Formula	Space group	Method	Result
LaEu3V4O16	C222	DFT (r2SCAN)	La 5d PDOS per atom integrated over occupied states 1.1; DOS-weighted average of E − E_VBM over occupied La 5d states -2.65 eV; La 4f PDOS per atom integrated over occupied states 0.2; DOS-weighted average of E − E_VBM over occupied La 4f states -1.70 eV; Eu 5d PDOS per atom integrated over occupied states 1.1; DOS-weighted average of E − E_VBM over occupied Eu 5d states -2.70 eV
Mn3In2O8	P-1	r2SCAN+U	O 2p PDOS per atom integrated over occupied states 5.0; normalized first moment of the occupied O 2p projected density of states about EF -4.41 eV
tetragonal Ga2Rh4CoMn	P4/mmm	DFT (r2SCAN)	Ga 4s PDOS per atom integrated over occupied states 1.2; normalized first moment of the occupied Ga 4s projected density of states about EF -7.40 eV; Ga 4p PDOS per atom integrated over occupied states 2.3; normalized first moment of the occupied Ga 4p projected density of states about EF -3.98 eV
Ba4SbP	C2/c	r2SCAN+rVV10	P 3p PDOS per atom integrated over occupied states 5.0; DOS-weighted average of E − E_VBM over occupied P 3p states -2.19 eV
trigonal NpH2P2O6	P-3m1	r2SCAN+rVV10	P 3p PDOS per atom integrated over occupied states 1.4; DOS-weighted average of E − E_VBM over occupied P 3p states -6.59 eV; O 2p PDOS per atom integrated over occupied states 4.9; DOS-weighted average of E − E_VBM over occupied O 2p states -4.05 eV
AmVO4	Fddd	DFT (r2SCAN)	O 2p PDOS per atom integrated over occupied states 4.7; DOS-weighted average of E − E_VBM over occupied O 2p states -4.00 eV
monoclinic Ba6Ge2N	P21/c	DFT (r2SCAN)	Ba 5p PDOS per atom integrated over occupied states 6.0; DOS-weighted average of E − E_VBM over occupied Ba 5p states -13.74 eV; Ge 4s PDOS per atom integrated over occupied states 1.8; DOS-weighted average of E − E_VBM over occupied Ge 4s states -6.85 eV; Ge 4p PDOS per atom integrated over occupied states 4.2; DOS-weighted average of E − E_VBM over occupied Ge 4p states -0.62 eV
trigonal U2AgLi6N6	P-31c	DFT (r2SCAN)	N 2p PDOS per atom integrated over occupied states 4.1; DOS-weighted average of E − E_VBM over occupied N 2p states -3.04 eV
monoclinic SnCeNa2Br8	P2/m	r2SCAN+rVV10	Ce 4f PDOS per atom integrated over occupied states 1.1; normalized first moment of the occupied Ce 4f projected density of states about EF -0.61 eV
tetragonal YbCaCs2P2	P-4m2	r2SCAN+rVV10	Yb 4f PDOS per atom integrated over occupied states 13.9
tetragonal Ca5Ge2Sb	I4/mcm	DFT (r2SCAN)	Ge 4s PDOS per atom integrated over occupied states 1.6; DOS-weighted average of E − E_VBM over occupied Ge 4s states -8.09 eV; Ge 4p PDOS per atom integrated over occupied states 4.1; DOS-weighted average of E − E_VBM over occupied Ge 4p states -1.80 eV; Sb 5s PDOS per atom integrated over occupied states 1.8; DOS-weighted average of E − E_VBM over occupied Sb 5s states -9.35 eV
BaAg2AsS4	I222	r2SCAN+rVV10	Ag 4d PDOS per atom integrated over occupied states 9.8; DOS-weighted average of E − E_VBM over occupied Ag 4d states -4.28 eV; Ba 5p PDOS per atom integrated over occupied states 6.0; DOS-weighted average of E − E_VBM over occupied Ba 5p states -13.39 eV; As 4s PDOS per atom integrated over occupied states 1.7; DOS-weighted average of E − E_VBM over occupied As 4s states -12.00 eV
monoclinic Ca6PN2	C2/m	DFT (r2SCAN)	P 3p PDOS per atom integrated over occupied states 4.9; normalized first moment of the occupied P 3p projected density of states about EF -2.63 eV; N 2p PDOS per atom integrated over occupied states 4.9; normalized first moment of the occupied N 2p projected density of states about EF -2.32 eV
hexagonal PbAuCe	P63/mmc	DFT (r2SCAN)	Ce 5d PDOS per atom integrated over occupied states 2.0; normalized first moment of the occupied Ce 5d projected density of states about EF -2.38 eV; Ce 4f PDOS per atom integrated over occupied states 1.2; normalized first moment of the occupied Ce 4f projected density of states about EF -0.68 eV; Au 5d PDOS per atom integrated over occupied states 9.6; normalized first moment of the occupied Au 5d projected density of states about EF -4.84 eV
orthorhombic Sr4PS2	Cmcm	r2SCAN+rVV10	P 3p PDOS per atom integrated over occupied states 4.9; DOS-weighted average of E − E_VBM over occupied P 3p states -1.99 eV; S 3p PDOS per atom integrated over occupied states 5.4; DOS-weighted average of E − E_VBM over occupied S 3p states -3.89 eV
orthorhombic Sr4AsSe2	Cmcm	r2SCAN+rVV10	As 4s PDOS per atom integrated over occupied states 1.8; DOS-weighted average of E − E_VBM over occupied As 4s states -10.00 eV; As 4p PDOS per atom integrated over occupied states 4.9; DOS-weighted average of E − E_VBM over occupied As 4p states -1.92 eV; Se 4p PDOS per atom integrated over occupied states 5.4; DOS-weighted average of E − E_VBM over occupied Se 4p states -3.69 eV
cubic Sr8AsN4	F-43m	r2SCAN+rVV10	As 4s PDOS per atom integrated over occupied states 1.8; DOS-weighted average of E − E_VBM over occupied As 4s states -9.25 eV; As 4p PDOS per atom integrated over occupied states 4.9; DOS-weighted average of E − E_VBM over occupied As 4p states -1.14 eV; N 2p PDOS per atom integrated over occupied states 4.8; DOS-weighted average of E − E_VBM over occupied N 2p states -0.97 eV
monoclinic EuCa2SbO6	Pc	DFT (r2SCAN)	Sb 5p PDOS per atom integrated over occupied states 1.0; DOS-weighted average of E − E_VBM over occupied Sb 5p states -4.08 eV; O 2p PDOS per atom integrated over occupied states 5.1; DOS-weighted average of E − E_VBM over occupied O 2p states -1.80 eV
rhombohedral PuNCl	R-3m	r2SCAN+rVV10	Pu 6d PDOS per atom integrated over occupied states 1.6; DOS-weighted average of E − E_VBM over occupied Pu 6d states -3.39 eV; Pu 5f PDOS per atom integrated over occupied states 4.9; DOS-weighted average of E − E_VBM over occupied Pu 5f states -1.29 eV; N 2p PDOS per atom integrated over occupied states 3.7; DOS-weighted average of E − E_VBM over occupied N 2p states -2.62 eV
rhombohedral Rb6OBr3	R-3c	r2SCAN+rVV10	Rb 4p PDOS per atom integrated over occupied states 5.9; DOS-weighted average of E − E_VBM over occupied Rb 4p states -12.80 eV; O 2p PDOS per atom integrated over occupied states 5.4; DOS-weighted average of E − E_VBM over occupied O 2p states -1.61 eV; Br 4p PDOS per atom integrated over occupied states 5.7; DOS-weighted average of E − E_VBM over occupied Br 4p states -4.82 eV
monoclinic Cu2CeLaO2Te2	Pm	DFT (r2SCAN)	Te 5s PDOS per atom integrated over occupied states 1.7; DOS-weighted average of E − E_VBM over occupied Te 5s states -12.26 eV; Te 5p PDOS per atom integrated over occupied states 4.7; DOS-weighted average of E − E_VBM over occupied Te 5p states -3.80 eV
monoclinic Rh2Ni3Cr	C2/m	DFT (r2SCAN)	Cr 3d PDOS per atom integrated over occupied states 5.0; normalized first moment of the occupied Cr 3d projected density of states about EF -2.33 eV; Ni 3d PDOS per atom integrated over occupied states 8.8; normalized first moment of the occupied Ni 3d projected density of states about EF -2.19 eV; Rh 4d PDOS per atom integrated over occupied states 8.3; normalized first moment of the occupied Rh 4d projected density of states about EF -3.15 eV
orthorhombic W4BiO12	Fmmm	r2SCAN+U	O 2p PDOS per atom integrated over occupied states 4.9; normalized first moment of the occupied O 2p projected density of states about EF -5.24 eV
rhombohedral MgBiF6	R-3	DFT (r2SCAN)	Bi 6s PDOS per atom integrated over occupied states 1.5; DOS-weighted average of E − E_VBM over occupied Bi 6s states -7.84 eV; Bi 6p PDOS per atom integrated over occupied states 0.9; DOS-weighted average of E − E_VBM over occupied Bi 6p states -4.93 eV; F 2p PDOS per atom integrated over occupied states 5.7; DOS-weighted average of E − E_VBM over occupied F 2p states -3.25 eV